Within DFT-LDA, wurtzite GaN with Gd on 16.7% of the cation sites ((0001) film at +3% biaxial strain, one quasi-random Ga40Gd8N48 cell) (remark: the same calculation in r2SCAN+rVV10 missed its lab check) is found to have a basal-plane high-frequency permittivity ε∞,11, 3 ∥ c of 6.50 and an ε∞,∥ of 6.46.
B/La co-substituted wurtzite AlN with cation-site fractions of 8.33% B and 8.33% La (fully relaxed, single Al40B4La4N48 SQS) was studied in DFT-LDA (remark: the same calculation in r2SCAN+rVV10 missed its lab check), where its basal-plane high-frequency permittivity ε∞,11, 3 ∥ c equals 5.19 and its ε∞,∥ equals 5.26.